First-principles data

According to r²SCAN, As-doped AlN (P63mc, 2.78% of N sites substituted, 1.3×10²¹ cm⁻³) (regularly spaced neutral dopants, constrained to the pristine r2SCAN cell, no SO coupling) (remark: not checked against measurements) has a doped-to-undoped conduction band velocity ratio at the filling level for one electron per dopant, corrected for supercell band folding of 0.95, a retained spectral weight (unfolded conduction band, at the level for 1 electron/dopant) of 72 %, a proportion of conduction-band wavefunction weight on As sites at EF assuming one electron per dopant of 1.0 % and a projection of the pristine host conduction band onto the atom the dopant replaces, at the Fermi energy assuming one electron per dopant of 1.0 %.